Computed values

| compound | symmetry | case | method | remark | surface energy [J/m2] |
|---|---|---|---|---|---|
| cubic PdAuIn₂ | Fm3̄m, #225 | (110) facet, film 11.7 angstroms in thickness | r2SCAN+rVV10 | - | 0.80 |
| CsAlH2 | Cmcm | (100) surface, 11.9 Å film | r2SCAN | - | 0.34 |
| Ru3PtGa4 | R-3m | (10-10) surface, 6.1 Å film | vdW-DF2 | doubtful: it includes the strain energy of another functional's geometry | 1.14 |
| Co3Ni | R-3m | (11-20) surface, 7.3 Å film | PBEsol | - | 2.86 |
| tetragonal Sc₂ZrPd₃ | P4/mmm, #123 | (110) facet, film 6.8 angstroms in thickness | optB88-vdW | doubtful: it includes the strain energy of another functional's geometry | 1.52 |
| rhombohedral KCaBr₃ | R3̄, #148 | (101̄1) facet, film 12.5 angstroms in thickness | LDA | doubtful: it includes the strain energy of another functional's geometry | 0.28 |
| tetragonal ZrCoPt₂ | I4/mmm, #139 | (100) facet, film 3.9 angstroms in thickness | AM05 | doubtful: it includes the strain energy of another functional's geometry | 2.62 |
| trigonal Ba₂CdZnO₂S₂ | P3m1, #156 | (112̄0) facet, film 4.1 angstroms in thickness | PBEsol+D3(BJ) | doubtful: it includes the strain energy of another functional's geometry | 0.81 |
| rhombohedral CoPt₂Ni | R3̄m, #166 | (101̄0) facet, film 7.7 angstroms in thickness | MACE-MPA-0 (machine-learned potential) | - | 1.94 |
| monoclinic LaCu₂F₆ | C2/m, #12 | (010) facet, film 8.1 angstroms in thickness | PBEsol | - | 0.37 |
| tetragonal Nb₄VRu | P4/mmm, #123 | (110) facet, film 11.2 angstroms in thickness | r2SCAN | - | 2.47 |
| orthorhombic Zr₂ZnSi | Amm2, #38 | (010) facet, film 7.6 angstroms in thickness | r2SCAN+D3(BJ) | - | 2.51 |
| trigonal TaNb₂VN₄ | P3m1, #156 | (112̄0) facet, film 7.2 angstroms in thickness | r2SCAN | doubtful | 2.98 |
| ZrIrP | Pnma | (100) surface, 9.7 Å film | HSE06 | doubtful: it includes the strain energy of another functional's geometry | 2.60 |
| monoclinic Zr₂NiCu | P2₁/m, #11 | (100) facet, film 9.9 angstroms in thickness | HSEsol+SOC | doubtful: it includes the strain energy of another functional's geometry | 2.18 |
| orthorhombic CsNa₂H₂F | Immm, #71 | (010) facet, film 4.6 angstroms in thickness | r2SCAN+rVV10 | - | 0.29 |
| hexagonal V₄AgGaC₂ | P6̄m2, #187 | (112̄0) facet, film 7.2 angstroms in thickness | HSE12 | doubtful: it includes the strain energy of another functional's geometry | 2.69 |
| orthorhombic Ta₃Pd | Cmmm, #65 | (010) facet, film 11.0 angstroms in thickness | r2SCAN+SOC | doubtful: it includes the strain energy of another functional's geometry | 2.48 |
| Li2Ta3N5 | C2/m | (110) surface, 7.7 Å film | PBEsol | - | 1.51 |
| rhombohedral Sc₄IrCu₂Al | R3̄m, #166 | (101̄0) facet, film 6.6 angstroms in thickness | HISS | doubtful: it includes the strain energy of another functional's geometry | 1.69 |
| VInF3 | C2/m | (010) surface, 8.0 Å film | PET-OMat-S (machine-learned potential) | - | 0.27 |
| tetragonal FePtCu₂ | P4mm, #99 | (110) facet, film 5.7 angstroms in thickness | MACE-MPA-0 (machine-learned potential) | - | 1.65 |
| tetragonal BaMg₂AuAg | I4mm, #107 | (100) facet, film 6.7 angstroms in thickness | HSEsol | doubtful: it includes the strain energy of another functional's geometry | 0.72 |
| Ba2HfS2Se2 | I4/mmm | (100) surface, 12.3 Å film | sX-LDA | doubtful: it includes the strain energy of another functional's geometry | 0.64 |